At the r2SCAN level, Ag₉GaAl₂ intermetallic [P4/mmm] shows an optical reflectivity R at 450 nm of 70 %, an optical reflectivity R at 550 nm of 78 %, an optical reflectivity R at 633 nm of 83 % and an optical reflectivity R at 650 nm of 83 %.
At the r2SCAN+rVV10 level, calcium lanthanum zinc nitride (CaLa₂ZnN) [P4/mmm] shows an optical reflectivity R at 450 nm of 46 %, an optical reflectivity R at 550 nm of 46 %, an optical reflectivity R at 633 nm of 45 % and an optical reflectivity R at 650 nm of 45 %.
According to r2SCAN, zirconium titanium gold oxide (Zr₂TiAuO) [P4/mmm] has an optical reflectivity R at 450 nm of 55 %, an optical reflectivity R at 550 nm of 54 %, an optical reflectivity R at 633 nm of 56 % and an optical reflectivity R at 650 nm of 57 %.
At the r2SCAN level, zirconium platinum silicide (ZrPtSi) [Pnma] shows an optical reflectivity R at 450 nm of 47 %, an optical reflectivity R at 550 nm of 49 %, an optical reflectivity R at 633 nm of 55 % and an optical reflectivity R at 650 nm of 55 %.
According to r2SCAN, Mg₃Ag₂Al intermetallic [P4/mmm] has an optical reflectivity R at 450 nm of 83 %, an optical reflectivity R at 550 nm of 85 %, an optical reflectivity R at 633 nm of 85 % and an optical reflectivity R at 650 nm of 84 %.
According to r2SCAN, Zr₂Pd₉Cu intermetallic [P4/mmm] has an optical reflectivity R at 450 nm of 59 %, an optical reflectivity R at 550 nm of 63 %, an optical reflectivity R at 633 nm of 58 % and an optical reflectivity R at 650 nm of 58 %.
According to r2SCAN, TiNbCu₄ intermetallic [Immm] has an optical reflectivity R at 450 nm of 57 %, an optical reflectivity R at 550 nm of 69 %, an optical reflectivity R at 633 nm of 65 % and an optical reflectivity R at 650 nm of 65 %.
According to r2SCAN, aluminum carbide (Al₂C) [P3̄m1] has an optical reflectivity R at 450 nm of 43 %, an optical reflectivity R at 550 nm of 41 %, an optical reflectivity R at 633 nm of 40 % and an optical reflectivity R at 650 nm of 40 %.
According to r2SCAN, Ga5Sn2 [C2/m] has an optical reflectivity R at 450 nm of 81 %, an optical reflectivity R at 550 nm of 81 %, an optical reflectivity R at 633 nm of 78 % and an optical reflectivity R at 650 nm of 78 %.
According to r2SCAN, Au₇Ga₂ intermetallic [P6̄2m] has an optical reflectivity R at 450 nm of 63 %, an optical reflectivity R at 550 nm of 69 %, an optical reflectivity R at 633 nm of 72 % and an optical reflectivity R at 650 nm of 73 %.
At the r2SCAN level, Y₂Al₂Sn intermetallic [Cmmm] shows an optical reflectivity R at 450 nm of 55 %, an optical reflectivity R at 550 nm of 55 %, an optical reflectivity R at 633 nm of 60 % and an optical reflectivity R at 650 nm of 60 %.
According to r2SCAN, Ag3Au3Zn10 [P-62m] has an optical reflectivity R at 450 nm of 77 %, an optical reflectivity R at 550 nm of 79 %, an optical reflectivity R at 633 nm of 81 % and an optical reflectivity R at 650 nm of 81 %.
At the r2SCAN level, Sc₂MnIn intermetallic [P4/mmm] shows an optical reflectivity R at 450 nm of 43 %, an optical reflectivity R at 550 nm of 47 %, an optical reflectivity R at 633 nm of 43 % and an optical reflectivity R at 650 nm of 43 %.
According to r2SCAN+rVV10, Ag₂AuGeSe₄ [I4̄] has an optical reflectivity R at 450 nm of 23 %, an optical reflectivity R at 550 nm of 21 %, an optical reflectivity R at 633 nm of 24 % and an optical reflectivity R at 650 nm of 26 %.
At the r2SCAN level, CrCoIr₆ intermetallic [P4/mmm] shows an optical reflectivity R at 450 nm of 71 %, an optical reflectivity R at 550 nm of 68 %, an optical reflectivity R at 633 nm of 68 % and an optical reflectivity R at 650 nm of 69 %.
At the r2SCAN level, YRh5 [P6/mmm] shows an optical reflectivity R at 450 nm of 64 %, an optical reflectivity R at 550 nm of 65 %, an optical reflectivity R at 633 nm of 69 % and an optical reflectivity R at 650 nm of 70 %.
According to r2SCAN, ZrCu₂ intermetallic [I4/mmm] has an optical reflectivity R at 450 nm of 49 %, an optical reflectivity R at 550 nm of 53 %, an optical reflectivity R at 633 nm of 59 % and an optical reflectivity R at 650 nm of 60 %.
According to r2SCAN, Y₁₂Ni₅Ga intermetallic [Immm] has an optical reflectivity R at 450 nm of 51 %, an optical reflectivity R at 550 nm of 53 %, an optical reflectivity R at 633 nm of 54 % and an optical reflectivity R at 650 nm of 55 %.
According to r2SCAN, strontium palladium silicide (SrPdSi) [P2₁3] has an optical reflectivity R at 450 nm of 51 %, an optical reflectivity R at 550 nm of 51 %, an optical reflectivity R at 633 nm of 52 % and an optical reflectivity R at 650 nm of 51 %.
At the r2SCAN level, Ir₅Ga₆ intermetallic [Immm] shows an optical reflectivity R at 450 nm of 42 %, an optical reflectivity R at 550 nm of 57 %, an optical reflectivity R at 633 nm of 56 % and an optical reflectivity R at 650 nm of 56 %.
At the r2SCAN level, CuAlAsO [P4/nmm] shows an optical reflectivity R at 450 nm of 57 %, an optical reflectivity R at 550 nm of 53 %, an optical reflectivity R at 633 nm of 49 % and an optical reflectivity R at 650 nm of 50 %.
According to r2SCAN, titanium palladium silicide (TiPdSi) [P2₁/m] has an optical reflectivity R at 450 nm of 51 %, an optical reflectivity R at 550 nm of 56 %, an optical reflectivity R at 633 nm of 58 % and an optical reflectivity R at 650 nm of 58 %.
According to r2SCAN, CoIr₃ intermetallic [I4/mmm] has an optical reflectivity R at 450 nm of 73 %, an optical reflectivity R at 550 nm of 72 %, an optical reflectivity R at 633 nm of 71 % and an optical reflectivity R at 650 nm of 71 %.
At the r2SCAN level, SrAu₂Ga₂ intermetallic [P4/nmm] shows an optical reflectivity R at 450 nm of 68 %, an optical reflectivity R at 550 nm of 70 %, an optical reflectivity R at 633 nm of 70 % and an optical reflectivity R at 650 nm of 70 %.